1. TiPtSi (Pnma), neutral antisite Pt on the Si sublattice, 24-atom cell, from the pure elements: DFT-PBE (remark: doubtful: it includes the strain energy of another functional's geometry) defect formation energy 2.2 eV
2. ZrSSe (P3m1), neutral S vacancy defect, 27-atom cell, from the pure elements: SevenNet-l3i5+D3(BJ) (machine-learned potential) defect formation energy 3.1 eV
3. TiPtSi₂ (Pm), neutral Si vacancy defect (site 1 of 8), 32-atom cell, from the pure elements: PET-OMat-S (machine-learned potential) defect formation energy 1.7 eV
4. K₂WCl₆ (dipotassium hexachlorotungstate) (Fm3̄m), neutral K vacancy defect, 36-atom cell, from the pure elements: MACE-MPA-0 (machine-learned potential) defect formation energy 2.9 eV
5. In2NP (P3m1), neutral P-on-In antisite (next to 3 N and 1 P), 36-atom cell, from the pure elements: DFT-PBEsol defect formation energy 1.2 eV
6. SrS₂ (strontium disulfide) (I4/mcm), neutral S vacancy defect, 24-atom cell, S-rich: WC (remark: doubtful: it includes the strain energy of another functional's geometry) defect formation energy 1.2 eV
7. gamma-molybdenum monocarbide, neutral C interstitial, 36-atom cell, C-rich: SCAN (remark: doubtful: it includes the strain energy of another functional's geometry) defect formation energy 3.7 eV
8. In2Ga2Se3Te (P3m1), neutral Te-on-Se antisite (site 3 of 3), 32-atom cell, from the pure elements: PBE+rVV10L (remark: doubtful: it includes the strain energy of another functional's geometry) defect formation energy 0.5 eV